{"formula": "the gas-phase dissociation 2-C4F8⁺ → CF3CFCFCF2⁺ + F", "case": "parent molecule: (E)-octafluoro-2-butene", "xc": "ωB97M-V//ωB97X-D3(BJ)", "remark": "not checked against measurements", "dissociation energy at 0 K [eV]": 2.51}
{"formula": "gas-phase reaction MoOCl3 → MoCl3 + O", "xc": "ωB97M-V//PBE0-D3(BJ)", "remark": "not checked against measurements", "reaction enthalpy at 298 K [kJ/mol]": 565.7}
{"formula": "antipolar o-HfO₂ (Pbca) containing 12.5% Gd and 6.25% Ge on a cation basis plus compensating V_O on 3.12% of the O sublattice", "case": "stress-free, one quasi-random Hf26Gd4Ge2O62 cell", "xc": "r2SCAN+rVV10", "remark": "a more distorted form of the stress-free antipolar phase is lower", "effective coordination number of O": 3.1, "mean bond length of O [Å]": 2.105}
{"formula": "isolated slab with 8 metal-atom layers built from bulk ferroelectric Pca21 Hf₀.₅Zr₀.₅O₂ in the (101) orientation", "case": "polar axis c, Hf and Zr in alternate planes, with 1 × (OH⁻ added on the positive face and H⁺ added on the negative face) per 37 Å² cell", "xc": "r2SCAN+rVV10", "remark": "not checked against measurements", "mean bond length in cation layer 1 (counted from the polarization's positive face) [Å]": 2.075, "mean bond length in cation layer 2 (counted from the polarization's positive face) [Å]": 2.169, "mean bond length in cation layer 3 (counted from the polarization's positive face) [Å]": 2.152, "mean bond length in cation layer 4 (counted from the polarization's positive face) [Å]": 2.142, "mean bond length in cation layer 5 (counted from the polarization's positive face) [Å]": 2.141, "mean bond length in cation layer 6 (counted from the polarization's positive face) [Å]": 2.139}
{"formula": "clean Al(111)", "case": "W atom (in F5W; bonded to 5 F, and to 2 Al of the surface) of reacted WF6 (split into F5W (on Al) and F (on Al)), coverage 0.91 per nm²", "xc": "RPBE ΔSCF on r2SCAN+rVV10 geometries", "remark": "its lab check passed, but had no case like this; its calibration, in a metal, may not carry over; other products may be lower; less sure for a transition metal in a compound", "core-level W 4f7/2 binding energy (from the Fermi level, calibrated to one measured line) [eV]": 32.98}
{"formula": "gas-phase ligand exchange between RhF₆ and AlCl₃ to form RhClF₅ and AlCl₂F", "xc": "transition-state theory with Eckart tunneling on PBE0-D3(BJ)//ωB97X-D3(BJ)", "remark": "not checked against measurements; in ωB97M-V at 300 °C it's limited by collisions, so only an upper bound; a lower saddle may exist; overstated, as the saddle lies below the reactants; the pair may be trapped as a complex", "log10 of the rate constant in cm³ molecule⁻¹ s⁻¹ (100 °C, high-pressure limit)": -9.6, "log10 of the rate constant in cm³ molecule⁻¹ s⁻¹ (200 °C, high-pressure limit)": -9.6, "log10 of the rate constant in cm³ molecule⁻¹ s⁻¹ (300 °C, high-pressure limit)": -9.5, "log10 of the rate constant in cm³ molecule⁻¹ s⁻¹ (400 °C, high-pressure limit)": -9.5}
{"formula": "dissociative (e,2e) reaction of gas-phase TiCl(OH) leading to neutral Ti(OH) and the Cl⁺ ion", "xc": "PBE0-D3(BJ)//ωB97X-D3(BJ)", "remark": "not checked against measurements; a ground state's spin is unsure", "thermochemical threshold energy at 0 K [eV]": 18.08}
{"formula": "amorphous TiO2 with 4.1 OH per nm², carrying the product of Ru(dmbd)(CO)3 → Ru(dmbd)(CO)2* + CO", "case": "reaction Ru(dmbd)(CO)2* + H2 → Ru(dmbd)(CO)2(H2) (which leaves the surface), 1.46 nm² cell", "xc": "r2SCAN+rVV10", "remark": "one patch of a glass that a learned potential made", "Bader charge of the reacting O atom at the transition state [e]": -1.16, "Bader charge of the reacting Ru atom at the transition state [e]": 0.85}
{"formula": "amorphous In-Zn-O with In:Zn = 1:1", "case": "Zn atom (bonded to 4 O at 1.89 to 2.04 Å) (the lower in coupling of 2 such), defect-free, quenched sample 1", "xc": "r2SCAN", "remark": "such values missed their lab check; a learned potential made the glass", "quadrupole coupling C_Q of ⁶⁷Zn [MHz]": -23.6, "field-gradient asymmetry η": 0.88}
{"formula": "α-aluminium fluoride", "case": "fluorine-site oxygen, with the pure elements as reservoirs", "xc": "HSE06", "remark": "not checked against measurements", "formation energy with Fermi level in mid gap [eV]": 3.78, "most stable charge with Fermi level in mid gap [e]": -1, "formation energy with Fermi level at valence band top (charge +1) [eV]": 2.02, "formation energy with Fermi level at valence band top (charge 0) [eV]": 3.86, "formation energy with Fermi level at valence band top (charge -1) [eV]": 9.05}
{"formula": "two-atom system of uncharged Be and Se in free space", "case": "lowest electronic state found, relative to the separate atoms", "xc": "scalar-relativistic MP2", "remark": "not checked against measurements", "interaction energy (0.1 Å apart) [eV]": 9496.5, "interaction energy (0.125 Å apart) [eV]": 6585.7, "interaction energy (0.15 Å apart) [eV]": 4762.1, "interaction energy (0.2 Å apart) [eV]": 2710.8, "interaction energy (0.25 Å apart) [eV]": 1692.8, "interaction energy (0.3 Å apart) [eV]": 1141.0}
{"formula": "bare Mo(110) vs. the (0001) face of β-Si₃N₄ with 6.0 OH and 6.0 NH per nm²", "case": "initial uptake of MoCl5 after the inhibitor butanal (100 Pa; a full layer wherever it stays), precursor at 10 Pa", "xc": "transition-state theory on optB88-vdW//r2SCAN+rVV10 (no better than guessing on published processes)", "remark": "r2SCAN+rVV10 missed its lab check on sticking probabilities; first steps on ideal surfaces, not a film's selectivity; the limits are for a further step that takes 1 s or no time; the slab has a lower form; this approach missed its lab check on selectivity; uptake on Mo(110) is rough; uptake on hydroxylated Si3N4 may be too high", "lower limit of log10 of the uptake rate on Mo(110) over that on hydroxylated Si3N4 (250 °C)": -3.0, "lower limit of log10 of the uptake rate on Mo(110) over that on hydroxylated Si3N4 (400 °C)": -2.2, "lower limit of log10 of the uptake rate on Mo(110) over that on hydroxylated Si3N4 (550 °C)": -4.3, "upper limit of log10 of the uptake rate on Mo(110) over that on hydroxylated Si3N4 (250 °C)": 4.1, "upper limit of log10 of the uptake rate on Mo(110) over that on hydroxylated Si3N4 (400 °C)": 2.3, "upper limit of log10 of the uptake rate on Mo(110) over that on hydroxylated Si3N4 (550 °C)": 1.8}
{"formula": "clean Ir(111)", "case": "O atom (in C4CrO4; bonded to C; O-C 1.15 Å; one of 3 alike) of reacted Cr(CO)6 (split into C4CrO4 (on Ir) and 2 × CO (on Ir)), coverage 0.98 per nm²", "xc": "RPBE ΔSCF on r2SCAN+rVV10 geometries", "remark": "not checked against measurements; other products may be lower", "core-level O 1s binding-energy shift (relative to O bonded to C in gaseous Cr(CO)6, after adding the adsorbate-free surface's work function) [eV]": -2.65}
{"formula": "gas-phase dissociative electron attachment e⁻ + SiH3CH2SiH2Me → SiH3CH2SiH2⁻ + CH3", "case": "parent molecule: 1,3-disilabutane", "xc": "r2SCAN-D4//ωB97X-D3(BJ)", "remark": "not checked against measurements", "thermochemical threshold energy at 0 K [eV]": 2.17}
{"formula": "O interstitial defect in amorphous InGaZnO₄", "case": "at a site where it rests at charge 0 as a peroxide ion, with O bonded to In at 2.24 Å, In at 2.25 Å, In at 2.30 Å, and O bonded to Ga at 2.09 Å, Ga at 2.32 Å", "xc": "r2SCAN", "remark": "a learned potential made the glass; not checked against measurements, and a related check on crystals missed; a single hole may be bound too weakly; one site in one model", "effective correlation energy U [eV]": -0.10}
{"formula": "hydroxylated β-Ga2O3(010), with 5.8 terminal OH and 5.8 bridging OH per nm²", "case": "surface Ga atom (bonded to 4 O, and to S of the adsorbate; 1.9 Å below the adsorbate-free surface's top heavy atom) beside the adsorbed product of the step OH* + EtSH → SEt* + H2O, coverage 0.73 per nm²", "xc": "PBEsol ΔSCF on r2SCAN+rVV10 geometries", "remark": "its lab check passed, but had no case like this; the product may have lower forms", "core-level Ga 2p3/2 binding-energy shift (relative to the substrate's own line) [eV]": 0.03}
{"formula": "cubic rhodium metal", "sg": "Fm-3m", "case": "fluorine at an interstitial site, under 1 bar each of HF and H2, if no compound forms", "xc": "r2SCAN+rVV10 on rescaled r2SCAN geometries", "remark": "not checked against measurements", "log10 of the solubility in F atoms per host atom (100 °C)": -74.9, "log10 of the solubility in F atoms per host atom (400 °C)": -43.6, "log10 of the solubility in F atoms per host atom (800 °C)": -29.0}
{"formula": "a-SiO₂ in the dried state (surface concentration of free OH: 1.4/nm²) with Si sites that are strained and exposed", "case": "BCl3 adsorbed, 1.45 nm² cell", "xc": "transition-state theory on optB88-vdW//r2SCAN+rVV10", "remark": "not checked against measurements; one patch of a glass that a learned potential made; the slab has a lower form", "Arrhenius activation energy of molecular desorption (250 °C) [eV]": 0.49, "log10 of the rate constant of molecular desorption in s⁻¹ (150 °C)": 10.9, "log10 of the rate constant of molecular desorption in s⁻¹ (250 °C)": 12.0, "log10 of the rate constant of molecular desorption in s⁻¹ (350 °C)": 12.8}
{"formula": "(111) face of TiN with a full O adlayer, one-third H-capped, occupying the positions of the missing next N layer", "case": "O atom (in CH3O3S, which has no bond to the surface; bonded to S; accepting an H bond from O; one of 3 alike) of reacted MeSO3H (split into CH3O3S (with no bond to the surface) and H (on O)), coverage 1.08 per nm²", "xc": "PBEsol ΔSCF on r2SCAN+rVV10 geometries", "remark": "its lab check passed, but had no case like this; an idealized termination; other products may be lower; the hole is probably overscreened in this small cell", "core-level O 1s binding energy (from the Fermi level, calibrated to one measured line) [eV]": 532.05}
{"formula": "dissociative ionization of gas-phase FeH₂(CO)₂ by electron impact to give FeH(CO)₂⁺ + H + 2e⁻", "xc": "r2SCAN-D4//ωB97X-D3(BJ)", "remark": "not checked against measurements; a ground state's spin is unsure; a structure keeps a stray imaginary mode", "thermochemical threshold energy at 0 K [eV]": 10.23}
{"formula": "monoclinic hafnia", "case": "hafnium-site manganese, net spin 4 μB at charge -1 and 5 μB at charge -2", "xc": "HSE06", "remark": "the host also self-traps holes; such values missed their lab check", "emission width at 0 K (hole capture at charge -2) [eV]": 0.50}
{"formula": "otherwise clean Si(001)-2×1 with rebonded SB steps", "case": "reaction H* + H* → H2(g) (recombinative desorption) at the two atoms of the upper terrace's last dimer (Ge-H and Ge-H), 4.73 nm² cell", "xc": "transition-state theory on r2SCAN+rVV10", "remark": "this method missed its lab check on barriers; the steps were kept buckled, though a level form with spins is lower in some methods", "log10 of the rate constant of crossing the barrier in s⁻¹ (400 °C)": 0.2, "log10 of the rate constant of crossing the barrier in s⁻¹ (600 °C)": 3.4, "log10 of the rate constant of crossing the barrier in s⁻¹ (800 °C)": 5.4, "log10 of the rate constant of crossing the barrier in s⁻¹ (1000 °C)": 6.8}
{"formula": "aqueous conversion of [Pb(HO2)(H2O2)(OH)] (distorted trigonal pyramidal, singlet, ligand bound by 1 O and 1 OH, protonated at O ×2 and coordinated O) to [Pb(HO2)2(H2O)2] (seesaw, singlet, ligand bound by 2 O, protonated at O ×2)", "case": "balanced by liquid water; ligand, in any protonation state: peroxide", "xc": "ωB97M-V/SMD//B3LYP-D4 with no outer waters", "remark": "not checked against measurements", "standard Gibbs energy change at 25 °C [kJ/mol]": 10.4}
{"formula": "dissociative ionization of gaseous C₂F₃Br by electron impact to give rearranged CFBrCF⁺, neutral F and 2 outgoing electrons", "case": "parent molecule: bromotrifluoroethylene", "xc": "ωB97M-V//ωB97X-D3(BJ)", "remark": "a ground state's spin is unsure", "thermochemical threshold energy at 0 K [eV]": 14.88}
{"formula": "amorphous phase of In-Ga-Zn-O with 2:2:1 cation stoichiometry", "case": "O atom (bonded to 1 In and 2 Ga at 1.84 to 2.17 Å), defect-free, quenched sample 7", "xc": "r2SCAN with semicore states", "remark": "such values missed their lab check; a learned potential made the glass", "quadrupole coupling C_Q of ¹⁷O [MHz]": 5.35}
{"formula": "tetragonal HfO₂ in P42/nmc with Zr on 50% of cation sites, dopants filling adjacent cation planes in sequence, normal to b of the polar phase", "case": "stress-free, Hf16Zr16O64 cell", "xc": "HSE06 on r2SCAN+rVV10 geometries", "computed band gap (counting any defect levels) [eV]": 5.9}
{"formula": "clean C54-TiSi₂(001) surface", "case": "full inhibitor layer of butylphosphonic acid (bound by BuPO3H2 → PC4H10O3* + H*), 1.57 nm² cell, 3.8 molecules per nm²", "xc": "r2SCAN+rVV10", "remark": "sensitive to the site; some protons have moved; the slab has a lower form", "fraction of the surface covered by the molecules' van der Waals spheres": 0.98, "diameter of the widest opening [Å]": 0.6, "mean height of the molecules' top atoms above the surface [Å]": 7.9}
{"formula": "gas-phase dissociative ionization e⁻ + InMe2(CH2tBu) → InMe2 + CH2tBu⁺ (rearranged) + 2 e⁻", "xc": "PBE0-D3(BJ)//ωB97X-D3(BJ)", "remark": "not checked against measurements", "thermochemical threshold energy at 0 K [eV]": 8.90}
{"formula": "an isolated pair of neutral Be and Bi atoms", "case": "lowest electronic state found, head-on collision, by centre-of-mass energy", "xc": "scalar-relativistic PBE0", "remark": "not checked against measurements", "distance of closest approach (at 300 eV) [Å]": 0.627, "distance of closest approach (at 1000 eV) [Å]": 0.4103, "distance of closest approach (at 3000 eV) [Å]": 0.2619}
{"formula": "α-PbO2-type TiO2 with 2 Zn for Ti and 2 O vacancies in 8 formula units", "case": "lowest arrangement found, stress-free", "xc": "PBEsol", "remark": "the same calculation in r2SCAN+rVV10 missed its lab check; the rutile cell is probably only metastable; the α-PbO2-type cell is probably only metastable; the α-PbO2-type cell is partly reconstructed; these methods wrongly put other TiO2 phases below rutile; the α-PbO2-type cell's phonons weren't tested", "energy relative to the rutile phase [meV per formula unit]": -122.1}
{"formula": "amorphous In-Ga-Zn oxide (In:Ga:Zn = 1:3:2)", "case": "Zn atom (bonded to 4 O; 2.77 Å from the defect) at an O vacancy holding one H (charge -1; as H on metal; the missing O was bonded to 1 Ga and 3 Zn; nearest metals Ga at 1.6 Å, Zn at 1.6 Å, Ga at 2.0 Å, Ga at 3.2 Å and Ga at 3.3 Å)", "xc": "HSE06 on r2SCAN geometries", "remark": "such values missed their lab check; a learned potential made the glass; it may ionize in a larger cell; metals trap two of the electrons, and in HSE06 such forms are almost never as stable as charge +1", "quadrupole coupling C_Q of ⁶⁷Zn [MHz]": -22.4}
{"formula": "Ge(100)-(2×1), with one H on each dimer atom", "case": "etch step (*Ge)2(*GeH)GeH + HF(g) + H2O(g) → (*Ge)(*GeH)GeHF + *GeH + H2O(g) (HF breaking the Ge-Ge back bond, with H2O as the proton's relay), 1.28 nm² cell", "xc": "HSE06-D3(BJ)//r2SCAN+rVV10 with a ωB97M-V cluster correction", "remark": "not checked against measurements", "co-adsorption energy of both molecules before reaction (negative if bound) [eV]": -0.72, "reaction energy (from the separated reactants to the separated products) [eV]": 0.40, "reaction energy (from the separated reactants to the adsorbed products, before desorption) [eV]": -0.04, "desorption energy of the gaseous product [eV]": 0.44}